Calculated properties

Q: What does rev-vdW-DF2 give for the C54-TiSi2(111) surface step SiH3Cl(a) → SiH3(a) + Cl(a) (Si-terminated, 1.7 C6H6/nm² preadsorbed) (1.82 nm² surface supercell) (remark: this method missed its lab check on clean surfaces' barriers; only an estimate, as no saddle converged)?
A: The reverse E_a relative to isolated adsorbed products is 0.44 eV and the transition-state energy relative to the gas-phase reactant is -0.38 eV.

Task: estimate the LDA result for (Ca, Hf)-codoped w-Al0.67Sc0.33N with Ca on 4.17% and Hf on 4.17% of cation sites (unstressed, one Al28Sc16Hf2Ca2N48 SQS, +P to −P along the lowest unconstrained path located, 48 f.u. switched) (remark: not checked against measurements).
Answer: activation barrier for ferroelectric switching 16.4 meV per formula unit

Task: estimate the ωB97M-V//r2SCAN+rVV10 result for EtSH adsorbed on bare InAs(110) (coverage 0.64 per nm², intact) (remark: the same calculation in r2SCAN+rVV10 missed its lab check).
Answer: E_ads (negative for stable adsorption) -0.99 eV

Q: What does r2SCAN+rVV10 give for the band of the wag of CH2 bonded to two C (mixed with the bend of CH bonded to two C and Ir; C-C stretch of CH2 bonded to two C; the higher in wavenumber of 2 such; one mode per cell) at the reacting site after the step O-H* + Ir(MeCp)(chd) → O-Ir(chd)* + MeCpH (chd = 1,3-cyclohexadiene) on α-cristobalite SiO2(101) surface with 4.9 single silanol groups per nm² (1.6 nm² supercell) (remark: the product may have lower forms)?
A: The contribution of the assigned motion to the band is 45 %.

Task: estimate the LAK on r2SCAN geometries result for AlAs (F-43m) with Be on 6.25% of the Al sites (1.4×10²¹ cm⁻³) (periodic array of neutral dopants, at the undoped r2SCAN lattice, no spin-orbit coupling) (remark: not checked against measurements).
Answer: dopant-induced VB edge shift (host-core reference) 0.154 eV, Bloch character retained by the valence band edge 98 %, Be contribution to the valence band maximum 1.7 %, doping-induced conduction band edge shift (aligned at the host cores) 0.127 eV, unfolded spectral weight of the conduction band minimum 100 % and fraction of the conduction band edge state on beryllium 2.1 %

Q: What does r2SCAN+rVV10 give for the etch step (*Si)(*SiH)2SiI + HI(g) → (*SiH)2SiI2 + *SiH (HI breaking the Si-Si back bond) on Si(110) surface with each topmost Si atom bonded to one H atom (1.25 nm² supercell)?
A: The new Si-I bond length in the product is 2.47 Å and the new Si-H bond length in the product is 1.50 Å.

Q: What does HSE06 give for the Si-vacancy pair (Si_Ga–Va_Ga) in zinc-blende GaP (F-43m) (global-minimum configuration found for each charge state) (remark: it may have changed its form; not checked against measurements)?
A: The ΔE_f at -2% biaxial strain in the (001) plane, lowest-energy defect orientation, q = -1, E_F = E_VBM is -414 meV.

Task: estimate the r2SCAN+rVV10 on rescaled rev-vdW-DF2 geometries result for substitutional Pd at the Co site 3.0 Å below the Co/Si-terminated CoSi(100) surface (remark: the same calculation in rev-vdW-DF2 missed its lab check on pure metals; the slab may have a lower magnetic state).
Answer: E_seg (vs. equivalent site 4.3 Å deep, negative when this site is preferred) -0.15 eV

Q: What does LAK on r2SCAN geometries give for an O atom (bonded to 1 In and 3 Zn at 1.88 to 2.18 Å) in amorphous indium gallium zinc oxide with an atomic ratio of In:Ga:Zn = 5:1:6 (quenched structure 5, no defects) (remark: such values missed their lab check; a learned potential made the glass)?
A: The electric quadrupole coupling constant C_Q of the O-17 nucleus is 1.56 MHz.

Q: What does HSE06 give for a Pd substitutional on Sb (Pd_Sb) in orthorhombic Sb2S3 (at the 4c position, 5 × S at ⟨d⟩ = 2.70 Å)?
A: The shortest Pd–S bond length, q = +1 is 2.26 Å, the displacement of Pd from the lattice site in charge state +1 is 0.36 Å, the shortest Pd–S bond length, q = 0 is 2.38 Å, the displacement of Pd from the lattice site in charge state 0 is 0.35 Å, the shortest Pd–S bond length, q = -1 is 2.38 Å and the displacement of Pd from the lattice site in charge state -1 is 0.19 Å.

Task: estimate the r2SCAN result for an O atom (neighbours Zn at 1.95 Å (which has 4 O), Ga at 1.95 Å (4 O), Zn at 1.97 Å (4 O), Ga at 2.03 Å (4 O); 2.38 Å from the defect) at an O vacancy holding one H (charge -1; as H on metal; the missing O was bonded to 2 Ga and 1 Zn; nearest metals Ga at 1.4 Å, Zn at 1.9 Å, Ga at 2.3 Å, Ga at 3.0 Å and Zn at 3.4 Å) in amorphous InGaZnO4 (remark: not checked against measurements; a learned potential made the glass; it may ionize in a larger cell; metals trap two of the electrons, and in HSE06 such forms are almost never as stable as charge +1; without the cell's charged background, about 0.2 eV higher per unit of positive charge; with the core hole its sign may differ).
Answer: O 1s binding energy shift in the initial-state approximation, relative to the O mean in the pristine film 0.18 eV and change in the atom's initial-state O 1s binding energy on introducing the defect -0.42 eV

Q: What does PBEsol on HSE06 geometries give for a vanadium substitutional on Zr in monoclinic ZrO2 (P21/c) (charge +2, spin 1/2, about C1 symmetry, nucleus: V with 6 O at 1.71 to 2.35 Å, part of the defect, 2.86 Å from the atom with the most spin) (remark: transition-metal guests' couplings missed their lab check; a lower, rearranged state exists)?
A: The ⁵¹V isotropic HFCC is -0.85 MHz and the dipolar ⁵¹V hyperfine coupling T (A∥ = a_iso + 2T) is 1.29 MHz.

Task: estimate the r2SCAN ΔSCF on r2SCAN+rVV10 geometries result for a Ru atom (bonded to 6 C, and to 2 Ru and 2 Al of the surface) of intact adsorbed RuCp2 on bare RuAl(110) (coverage 1.00 per nm²) (remark: not checked against measurements; partly dissociated, with a bond stretched by over 18%; at best metastable, as a reacted form is lower; less sure for a transition metal in a compound).
Answer: core-level Ru 3d5/2 binding-energy shift (relative to Ru bonded to 10 C in gaseous RuCp2, after adding the adsorbate-free surface's work function) -1.32 eV, initial-state part of the Ru 3d5/2 shift (relative to Ru bonded to 10 C in gaseous RuCp2, after adding the adsorbate-free surface's work function) 1.83 eV and final-state (screening) part of the Ru 3d5/2 shift (relative to Ru bonded to 10 C in gaseous RuCp2, after adding the adsorbate-free surface's work function) -3.15 eV

Q: What does PBEsol on r2SCAN+rVV10 geometries give for perovskite BaTiO3:La,Sc (2 La_Ba + 2 Sc_Ti per 8 f.u.) (SG Cm, 1 SQS, stress = 0, pseudocubic a ≤ b ≤ c) (remark: this method missed its lab check)?
A: The high-frequency dielectric constant along a is 5.71, the bb component of the electronic dielectric tensor is 5.71 and the optical dielectric constant along the c axis is 5.70.

Task: estimate the transition-state theory on HSE06-D3(BJ) on r2SCAN+rVV10 geometries result for one Cl atom on free-standing pristine graphene (remark: not checked against measurements; bonds of the sheet break open; the atom probably desorbs more easily than it passes; rough, by a factor of ten or more; no tunnelling).
Answer: log10 k (k in s⁻¹) for crossing the sheet's penetration barrier at 25 °C, starting from the landing site -226.9 and log10 k (k in s⁻¹) for crossing the sheet's penetration barrier at 400 °C, starting from the landing site -94.6

Task: estimate the HSE06 on r2SCAN geometries result for an In atom (bonded to 5 O; to 6 O without the defect; 2.60 Å from the defect) at an O vacancy (charge +2; the missing O was bonded to 3 In and 1 Ga; nearest metals In at 2.1 Å, Ga at 2.2 Å, In at 2.3 Å, In at 2.6 Å and Ga at 3.4 Å) in amorphous In-Ga oxide (In:Ga = 1:1) (remark: such values missed their lab check, which had only other elements; a learned potential made the glass).
Answer: C_Q(¹¹⁵In) 188 MHz

Q: What does r2SCAN on r2SCAN+rVV10 geometries give for a C atom (bonded to 3 H and Si; one of 2 alike) of intact adsorbed SiMe2(NMe2)2 on hydroxylated wurtzite ZnO(0001) (5.6 bridging OH/nm²) (at a coverage of 0.92/nm²) (remark: the slab has an unscreened polarization field; a bond of the surface opens)?
A: The net Bader charge of the carbon atom in the ground state is -0.57 e, the Q_Bader of C (final state, incl. core-hole charge) is -1.31 e, the change in adsorbate Bader electron population from the ground state to the core-hole state (overestimates electron transfer) is 0.16 and the highest minus lowest initial-state C 1s core-level shift (CLS) among like atoms is 0.30 eV.

Q: What does HISS give for N on Si's site with added H near the interface of HfO2 on Si(001) (8.2 Å into the Si from interface 2, the lower (001) face of Si against HfO2) (remark: one site in one model; the passivant doesn't stay bonded at the defect; not checked against measurements)?
A: The passivation reaction energy referenced to molecular H2 (E_F at Si mid-gap, negative = exothermic) is -0.70 eV.

Task: estimate the r2SCAN on HSE06 geometries result for the Y-H pair (Y_Al–H_i) in wurtzite AlN (charge 0, spin 1/2, about Cs symmetry, nucleus: Al with 4 N at 1.88 to 1.89 Å, 3.9 Å from the atom with the most spin, mean of 2 alike) (remark: this charge is never the stable one; the isotropic part lacks core polarization).
Answer: ²⁷Al isotropic hyperfine coupling constant 32.0 MHz and axial part b of the aluminum-27 hyperfine interaction (A∥ = A_iso + 2b) 3.50 MHz

Q: What does r2SCAN with HSE06 band edges give for a Ca substitutional on Ga (Ca_Ga) in corundum-type Ga2O3 (remark: a further charge may be stable; this method missed its lab check)?
A: The highest stable charge state is 1 e and the lower limit of the stable charge states is -1 e.

Q: What does rev-vdW-DF2 give for the reaction CNH* → NH* + C* on Al/Cu-terminated η2-CuAl(001) (axes b < c < a) (remark: the surface itself rearranges)?
A: The transition-state C–N bond length for the bond being broken is 2.31 Å, the rigid-slab imaginary frequency at the first-order saddle point, given as a positive number is 199 cm^-1, the net Bader charge of the adsorbate at the transition state is -2.93 e and the zero-point energy contribution to the forward activation barrier is -0.07 eV.

Q: What does r2SCAN+rVV10 give for the reaction H2O(g) → O(surface) + H2(g) on (010) surface of NiSi (indexed in Pnma with b as the shortest axis), initially clean, following adsorption of 28.3 oxygen atoms per nm² (surface unit cell of 1.13 nm²) (remark: not checked against measurements; a rebuilt layer, which a real surface needn't reach; r2SCAN+rVV10's magnetism here may be an artefact; the starting surface has a lower form)?
A: The mean energy change of the reaction on going from zero to this coverage is -1.52 eV.

Q: What does DD-PBE0 on HSE06 geometries give for the Si-Ta pair (Si_Hf–Ta_Hf) in ordered Hf0.5Zr0.5O2 (Pc) (polar orthorhombic phase, Hf and Zr in alternate (001) planes, charge 0, spin 1/2, about C1 symmetry, nucleus: O with 1 Ta at 2.06 Å, 1 Hf at 2.12 Å and 1 Zr at 2.13 Å, 2.06 Å from the atom with the most spin) (remark: this charge is never the stable one)?
A: The isotropic hyperfine interaction with the oxygen-17 nucleus is 4.00 MHz, the ¹⁷O dipolar hyperfine coupling T (A∥ = a_iso + 2T) is -3.04 MHz, the ¹⁷O quadrupolar coupling constant C_Q is 2.16 MHz and the local spin population from Voronoi analysis is 0.040 electrons.

Q: What does LAK on r2SCAN geometries give for an O atom (bonded to 4 In at 2.10 to 2.30 Å) (the lower in coupling of 2 such) in amorphous In2O3 (quenched structure 5, no defects) (remark: such values missed their lab check; a learned potential made the glass; the sign means little, as η is near 1)?
A: The electric quadrupole coupling constant C_Q of the O-17 nucleus is -1.90 MHz.

Task: estimate the LAK on r2SCAN geometries result for a Ga atom (bonded to 4 O at 1.79 to 1.88 Å) (the higher in coupling of 2 such) in amorphous gallium zinc oxide with an atomic Ga:Zn ratio of 2:1 (quenched structure 4, no defects) (remark: such values missed their lab check; a learned potential made the glass).
Answer: ⁷¹Ga quadrupole coupling C_Q (eQV_zz/h) -15.1 MHz

Task: estimate the r2SCAN result for a free-standing (110) slab, 0.64 nm thick, of AuAl2 (Fm-3m) (3-atomic-layer film with current flowing along [001] at 300 K) (remark: not checked against measurements).
Answer: ballistic conductance per unit width G/W 6.28 G₀/nm, ballistic conductance per unit cross-sectional area 0.764 ×10¹⁵ S/m², bulk-normalized ballistic conductance per area 1.04 and conductivity relative to bulk at the same constant relaxation time 0.818

Q: What does ωB97M-V/SMD//B3LYP-D4 with no outer waters give for the aqueous [La(C6H6O7)(H2O)7]⁺ ion (capped square antiprismatic, singlet, ligand bound by 2 carboxyl O, protonated at alcohol O and carboxyl O; ligand, in any protonation state: citrate)?
A: The partial charge on La from IAO population analysis is 1.67 e, the IAO-based charge of coordinated citrate is -1.51 e, the ⟨q_IAO⟩ of the H₂O ligands is 0.12 e and the maximum hydrogen IAO charge is 0.428 e.

Task: estimate the LAK with a full core hole on r2SCAN geometries result for an O atom (of a hydroxyl; neighbours Zn at 1.87 Å (which has 4 O), Zn at 1.93 Å (4 O); H at 0.972 Å; 0.97 Å from the defect) at interstitial H (charge +1; as a hydroxyl; nearest metals Zn at 2.4 Å, Zn at 2.5 Å, Ga at 2.6 Å, Zn at 2.7 Å and Ga at 3.4 Å) in amorphous gallium zinc oxide with an atomic Ga:Zn ratio of 1:2 (1 eV broadening, energies calibrated against the measured ZnO peak) (remark: such values missed their lab check; a learned potential made the glass; includes a lasting rearrangement of the glass).
Answer: O K-edge absorption onset at a cross section of 0.25 Mb 533.46 eV, E_centroid (O K-edge XAS, 528–548 eV) 539.54 eV and O K-edge absorption peak energy (single peak) 537.8 eV

Task: estimate the r2SCAN+rVV10 result for the reaction Si-C + H2S → Si-SH + H-C of one molecule with one Si-C bond in amorphous SiOCN with 11% H (modelled as Si40O40N18C10H14) (at one 1.86 Å bond picked as typical, with the attacked Si bonded to 2 O, 1 N and 1 C, and the leaving C to 2 H and 2 Si at angles of 109°, 110° and 112° to the bond, before the molecule comes) (remark: the glass is a bond-switching model).
Answer: Bader charge on Si at the site of attack 3.12 e and q_Bader(leaving C) -1.48 e

Q: What does PBEsol give for the band of the Ge-H stretch of GeH bonded to three Ge (one mode per cell) beside the reacting site before the step SiH2Cl2(g) → SiHCl2* + H* (at two bonded surface atoms (bare Ge and bare Ge)) on otherwise H-covered Ge(110) (1.4 nm² cell) (remark: not checked against measurements)?
A: The out-of-plane IR intensity per cell is 14 km/mol.

Q: What does r2SCAN give for a W substitutional on Al (W_Al) in alpha-Al2O3 (spin-polarized, total moment 2 μB at charge state -1 and 1 μB at charge state -2) (remark: one charge is never the lowest (negative U); one charge would lose its carrier to a band; a lower state was found; such energies were too low in their lab check)?
A: The vertical photoionization energy for electron emission from charge state -2 is 2.46 eV and the vertical emission energy for recombination of a valence band hole with the defect in charge state -2 is 4.69 eV.

Q: What does ωB97M-V/SMD//B3LYP-D4 give for the third intermediate in the aqueous cleavage of the Si-N bond of Si(NHSiH3)F2-NHSiH3 (a cluster model of silicon nitride) by HF2⁻ with NH4⁺ (3 further explicit waters, etchant at 1 mol/L, its parts already together, associative path; at this point: adduct)?
A: The WBI(Si–N_leaving) is 0.62, the IAO net charge q(Si) of the central atom is 1.91 e and the leaving N atom charge (IAO) is -1.17 e.